First-principles data

With ωB97X-D3(BJ), we obtain for the reaction of W(OH)Cl5 with H2O to form W(OH)2Cl4 and HCl in the gas phase a W-O bond length in the first product (bond formed by the reaction) of 1.84 Å, a Mayer bond order of the new W-O bond in the first product of 1.32, a Hirshfeld charge of W in the first product of 0.69 e, a newly formed H–Cl bond distance in product 2 of 1.28 Å and a BO_Mayer(H–Cl) of the new bond in product 2 of 0.99.

With HSE06 ΔSCF on r2SCAN+rVV10 geometries, we obtain for a C atom (bonded to 3 H and N; one of 8 alike) of intact adsorbed Hf(NMe2)4 on hydroxylated anatase TiO2(001), with 4.7 terminal OH per nm² (coverage 0.78 per nm²) (remark: its lab check passed, but had no case like this; the real surface's full reconstruction is left out; at best metastable, as a reacted form is lower) a C 1s binding energy (referenced to the vacuum level of the adsorbate-free surface, calibrated to one measured line) of 290.86 eV.

With PBEsol ΔSCF on r2SCAN+rVV10 geometries, we obtain for a surface Hf atom (bonded to 4 O and 3 Cl, and to O of the adsorbate; 1.9 Å below the adsorbate-free surface's top heavy atom) beside intact adsorbed HCOOH on chlorinated m-HfO2(-111) slab with Cl densities of 2.3 nm⁻² (terminal) and 6.9 nm⁻² (bridging) (coverage = 0.76/nm2) (remark: its lab check passed, but had no case like this; its calibration, in a metal, may not carry over; less sure for a transition metal in a compound) a Hf 4f7/2 binding energy (referenced to the vacuum level of the adsorbate-free surface, calibrated to one measured line) of 23.01 eV.

Calculations on an O atom (bonded to 3 In and 1 Zn at 1.96 to 2.37 Å) in amorphous In-Ga-Zn-O (In:Ga:Zn = 2:1:3) (defect-free, melt-quenched sample 6) with r2SCAN (remark: such values missed their lab check; a learned potential made the glass) yield a ¹⁷O quadrupolar coupling constant C_Q of 2.70 MHz and an asymmetry parameter of the nuclear quadrupole interaction of 0.77.

Calculations on the reaction N-H* + N-Ta(NMe2)4* → (N)2Ta(NMe2)3* + HNMe2 (later ligand exchange; following N-H* + Ta(NMe2)5 → N-Ta(NMe2)4* + HNMe2; the grafted Ta is bonded to one NH of the surface) on β-Si3N4(0001) with 6.0 NH2 and 6.0 NH per nm² (1.50 nm² cell) with HSE06-D3(BJ)//r2SCAN+rVV10 (remark: r2SCAN+rVV10 missed its lab check on barriers; may be largely strain) yield an energy barrier of 1.58 eV and a reverse barrier from the adsorbed products of 0.92 eV.

Calculations on the V_N + 2F defect close to the SiO2/GaN(1-100) interface (located in GaN, interface 1 at a distance of 0.5 Å) with HSE06 (remark: one site in one model; shallow levels aren't counted; its depth differs with its charge) yield a most stable defect charge state with the Fermi energy at the valence-band maximum of GaN of 1 e and an equilibrium charge state with EF at the conduction band edge of GaN of -1 e.

Calculations on a parallel bilayer of CdI2-type CaCl2 in AbC BcA stacking (stacking sequence read from the bottom up, capital letters denote anions) with r2SCAN+rVV10 (remark: not checked against measurements) yield a stacking energy relative to AbC AbC of -13.64 meV per unit cell.

Calculations on O at an interstitial site in amorphous In-Ga-Zn oxide (In:Ga:Zn = 4:2:3 at. ratio) (at a site where it rests at charge 0 as a peroxide ion, with O bonded to In at 2.14 Å, In at 2.25 Å, In at 2.34 Å, and O bonded to In at 2.15 Å, Fermi level at the conduction band minimum, against ½O2) with HSE06 (remark: a learned potential made the glass; not checked against measurements, and a related check on crystals missed; one site in one model) yield an E_f (q = 0) of 0.95 eV.

With HISS, we obtain for the Cr(La) defect in hexagonal La2O3 (spin-polarized, total moment 0 μB at charge state +3 and 1 μB at charge state +2) (remark: a lower electronic state was found; the host also self-traps holes; such barriers missed their lab check, and real ones can be far lower) a hole capture barrier Eb (classical, CCD, initial charge state q = +2) of 0.03 eV and a Marcus barrier height for hole trapping at the defect with charge +2 of 0.02 eV.

With PBEsol ΔSCF on r2SCAN+rVV10 geometries, we obtain for a Si atom (bonded to 3 O and C) of intact adsorbed Si(nPr)(OMe)3 on clean (110) surface of molybdenum (coverage = 0.65/nm2) (remark: not checked against measurements; at best metastable, as a reacted form is lower) a core-level Si 2p3/2 binding-energy shift (relative to Si bonded to 3 O and C in gaseous Si(nPr)(OMe)3, after adding the adsorbate-free surface's work function) of 0.75 eV.

With ωB97X-D3(BJ), we obtain for gaseous Ni(CH2CHCH2)(CH3S) an electric dipole moment of 3.42 D.

Calculations on H at an interstitial site in amorphous In-Ti oxide (In:Ti = 5:1 at. ratio) (avg. over sites) with HISS (remark: a learned potential made the glass; not checked against measurements; leaves out levels buried in the valence band, so may be too shallow; some of its traps are shallow in r2SCAN, and may ionise in a larger cell) yield a filled Kohn-Sham defect level relative to the conduction band minimum, charge -1, as a hydroxyl beside two trapped electrons of -1.46 eV.

Calculations on the reaction O-SiMe2(OMe)* + H2O → O-SiMe2(OH)* + MeOH (co-reactant's ligand exchange; following O-H* + SiMe2(OMe)2 → O-SiMe2(OMe)* + MeOH; the grafted Si is bonded to one O of the surface) on α-cristobalite SiO2(101) with 4.9 single silanols per nm² (1.63 nm² cell) with transition-state theory on rev-vdW-DF2//r2SCAN+rVV10 (remark: r2SCAN+rVV10 missed its lab check on barriers; a higher saddle may lie on the way) yield a log_10 k(300 °C) for barrier crossing by the adsorbed reactant (k in s⁻¹) of 1.5 and a log_10 k(400 °C) for barrier crossing by the adsorbed reactant (k in s⁻¹) of 3.0.

With harmonic transition-state theory on rev-vdW-DF2, we obtain for the reaction SiH3N(CH3)2* → SiH2N(CH3)2* + H* on Ni/Si-terminated NiSi(111) precovered with 6.9 Cl per nm² (1.16 nm² cell) (remark: this method missed its lab check on clean surfaces' barriers; the surface itself rearranges; the layer rearranges into a higher form than its reference, and a lower one may exist; may be too fast, as any rise to the separated fragments isn't counted) a log10(kf/s⁻¹) at 200 °C of 1.4, a log10(kf/s⁻¹) at 300 °C of 3.1, a log10(kf/s⁻¹) at 400 °C of 4.4 and a log10 of the probability of reaction per impinging gas molecule at 300 °C, provided the layer does not block it of -8.6.

Calculations on a free-standing 0.49 nm diameter [001] nanowire of Ta2Si (I4/mcm) (6 atoms per repeat, as Ta4Si2, 300 K, current along the wire) with RPBE on rescaled r2SCAN geometries (remark: not checked against measurements; very sensitive to the Fermi level; run without spin, though it may be magnetic) yield a ballistic electrical conductance for a chemical potential shift of -0.2 eV of 1.95 G₀, a ballistic electrical conductance for a chemical potential shift of -0.1 eV of 2.30 G₀, a ballistic electrical conductance for a chemical potential shift of +0.1 eV of 1.17 G₀ and a ballistic electrical conductance for a chemical potential shift of +0.2 eV of 2.75 G₀.

With rev-vdW-DF2, we obtain for adsorbed Si3H8 on Si-terminated CoSi2(111) carrying 9.0 pre-adsorbed Cl per nm² (periodic surface cell of 1.12 square nanometres) (remark: the surface itself rearranges; may include a further rebuilding of the surface) a net Bader charge of the adsorbate of 0.02 e, a work function shift upon adsorption of 0.02 eV and a highest-frequency harmonic mode of the adsorbate of 2164 cm-1.

Calculations on an Cu atom dissolved interstitially in amorphous Ti37Al27C36 (relaxed from the largest voids, site-averaged) with r2SCAN (remark: not checked against measurements; a learned potential made the glass; an estimate, as the glass settled further at some sites) yield a solution energy referenced to bulk Cu of -0.05 eV.

With optB86b-vdW, we obtain for a bilayer of GaSe-type GaInS2 (S-In-Ga-S from the bottom) on SnS2 in AbC BccB stacking (stacking listed bottom to top, anions in uppercase, layers strained to a common in-plane lattice constant) (remark: not checked against measurements) a valence-band maximum (VBM) vs. vacuum above the slab of -6.235 eV and a conduction band minimum relative to the top vacuum level of -5.061 eV.

Calculations on surface reaction Al(C2H5)(CH3)* → Al(CH3)* + C2H5* over Al-terminated D0_23-ZrAl3(110) with rev-vdW-DF2 (remark: this method puts whole depositions too far uphill) yield a reaction energy for separately adsorbed reactants and products of -0.19 eV.

Calculations on rhodium impurity atoms dissolved in Mo2C (Pbcn) (rich limits from the elemental reference phases or the onset of spontaneous vacancy formation, neglecting secondary compound phases) with optB86b-vdW on r2SCAN geometries (remark: the same calculation in r2SCAN missed its lab check) yield an equilibrium activation energy for diffusion by the Mo vacancy mechanism, relative to its most stable site (Mo-rich limit) of 5.14 eV and a C-rich equilibrium activation enthalpy of diffusion via V_Mo, with its most stable site as the zero of energy of 4.86 eV.

Calculations on the cleavage of the Ge-O bond in GeF3-OSi(OH)3 (a model cluster for Ge silicate) by aqueous HF (3 extra explicit H2O, [etchant] = 1 M, associative pathway) with ωB97M-V/SMD//B3LYP-D4 (remark: this method missed its lab check; in ωB97M-V/SMD it lies below a neighboring minimum, so is no barrier from that side) yield a Gibbs free energy of TS3 (H transfer) relative to the separated reactants at 25 °C of -54.3 kJ mol⁻¹.

Calculations on an In atom (bonded to 6 O at 2.06 to 2.61 Å) in a-InZnO (In:Zn = 5:1) (defect-free, melt-quenched sample 5) with r2SCAN (remark: such values missed their lab check, which had only other elements; a learned potential made the glass) yield a ¹¹⁵In nuclear quadrupole coupling constant (C_Q) of 335 MHz and an asymmetry parameter of the nuclear quadrupole interaction of 0.69.

Calculations on the rupture of the Hf–N bond of Hf(OH)3-NH2 (a molecular model of the oxidised surface of hafnium nitride) by the HF2⁻ anion in water (3 additional explicit H₂O, etchant at 1 mol L⁻¹, path starting with binding of the new group at the metal center) with ωB97M-V/SMD//B3LYP-D4 (remark: this method missed its lab check; includes the metal's uptake of water; the metal may hold too few waters) yield a product-complex free energy at 25 °C, referenced to the free reactants of -174.4 kJ mol⁻¹.

With r2SCAN with a full core hole, we obtain for an O atom (of a hydroxyl; neighbours In at 2.17 Å (which has 6 O), In at 2.19 Å (6 O), In at 2.24 Å (6 O); H at 1.013 Å; 1.01 Å from the defect) at interstitial H (charge +1; as a hydroxyl; nearest metals In at 2.4 Å, In at 2.6 Å, In at 2.7 Å, In at 2.7 Å and Ga at 2.9 Å) in a-InGaO (In:Ga = 2:1) (spectrum broadened by 1 eV, photon energies calibrated using the experimental ZnO peak) (remark: not checked against measurements; a learned potential made the glass) an O K-edge XAS peak cross-section (1st of 4 peaks) of 0.71 Mb, a X-ray absorption cross-section σ at the 2nd of 4 O K-edge peaks of 1.17 Mb, an O K-edge XAS peak height (absolute cross section, 3rd of 4 peaks) of 1.21 Mb and an absolute height of the 4th of 4 oxygen K-edge XAS peaks of 0.30 Mb.

With optB88-vdW//rev-vdW-DF2, we obtain for IrCl(CO)3 adsorbed on Si-terminated IrSi(011) (axes b < a < c) precovered with 7.6 Cl per nm² (1.57 nm² cell) (remark: the same calculation in rev-vdW-DF2 missed its lab check on clean surfaces; a bond is so stretched that an adsorbate may be little more than its pieces; the layer rearranges into a higher form than its reference, and a lower one may exist; an adsorbed state may be short-lived; it may split as it lands) an Ead (negative = bound) of -0.61 eV and a change in adsorption energy relative to the clean surface (positive = weaker binding) of 2.27 eV.

With r2SCAN+rVV10, we obtain for polar orthorhombic (Pca21) Hf0.5Zr0.5O2 with Ce on 12.5% of the cation sites ((111) film at +2% biaxial strain, one quasi-random Hf14Zr14Ce4O64 cell, uniform polarization reversal with the polar and spacer layers swapping roles) (remark: the band's highest image may be no saddle; another path to the same state is lower) a V‡ per cation site of 36.61 Å^3 and a computed bandgap (at the transition state) of 2.38 eV.

With PBEsol ΔSCF on r2SCAN+rVV10 geometries, we obtain for an F atom (bonded to Ga of the surface) of reacted WF6 (split into F5W (on Ga and O) and F (on Ga)) on bare (010)-oriented β-Ga2O3 surface (coverage = 0.73/nm2) (remark: not checked against measurements; the surface is metastable, as it has a lower form; other products may be lower) a ΔBE(F 1s) vs. F bonded to W in WF6(g) of -4.14 eV.

With LDA, we obtain for SnSe2 under ZrSSe (S-Zr-Se from the bottom), AbC CaB-stacked bilayer (stacking listed bottom to top, anions in uppercase, layers strained to a common in-plane lattice constant) (remark: not checked against measurements) a stacking energy relative to AbC AbC of 67.63 meV per unit cell, a distance from the top atomic plane of the lower layer to the bottom atomic plane of the upper layer of 3.443 Å and an electrostatic potential jump from the vacuum below to the vacuum above of -271.0 mV.

Calculations on the bond-breaking step Ir(CH2CHCH2)3* → Ir(CH2CHCH2)2(CH2CCH2)* + hydrogen adatom on iridium (111) with a preadsorbed CH2CHCH2 density of 1.9 nm⁻² (periodic surface cell of 1.61 square nanometres) with harmonic transition-state theory on r2SCAN+rVV10//rev-vdW-DF2 (remark: the same calculation in rev-vdW-DF2 missed its lab check on clean surfaces' barriers; any barrier to entering the layer is left out; may be too fast, as any rise to the separated fragments isn't counted) yield a log10 of the probability of reaction per impinging gas molecule at 300 °C, provided the layer does not block it of 0.0.

With RPBE on r2SCAN geometries, we obtain for Hf migration by the vacancy mechanism in RuSi (Pm-3m) (on Si's site, paired with a vacancy of Si, rich limits set by the pure elements or spontaneous vacancies, ignoring other compounds) (remark: the same calculation in r2SCAN missed its lab check; diffusion in real samples may be far faster) an activation energy for diffusion including vacancy formation in the ruthenium-rich limit of 3.38 eV and an activation energy for diffusion including vacancy formation in the silicon-rich limit of 3.85 eV.

Calculations on the etch step (*GeH)(*Si)2SiH + F2(g) → (*GeH)(*Si)SiHF + *SiF (F2 breaking the Si-Si back bond) on Si0.5Ge0.5(100)-(2×1):H (one H per dimer atom) (Si site with initial bond lengths Si–H 1.49 Å, Si–Si 2.35 and 2.36 Å, Si–Ge 2.46 Å, cleavage of the 2.36 Å bond, 1.22 nm² surface cell) with r2SCAN+rVV10 (remark: one random arrangement of the alloy) yield a r(Si–F) of the shorter new bond in the product of 1.60 Å and a length of the new Si-F bond in the product, longer of two of 1.63 Å.

Calculations on an O atom (bonded to 1 Ga and 3 Zn; 3.17 Å from the defect) at interstitial H (charge -1; as a hydroxyl; nearest metals Zn at 2.3 Å, Ga at 2.5 Å, Ga at 3.1 Å, Zn at 3.4 Å and Ga at 3.4 Å) in a-GaZnO (Ga:Zn = 2:1) with r2SCAN (remark: such values missed their lab check; a learned potential made the glass; metals trap two of the electrons) yield a ¹⁷O quadrupolar coupling constant C_Q of 2.57 MHz and an asymmetry parameter of the nuclear quadrupole interaction of 0.56.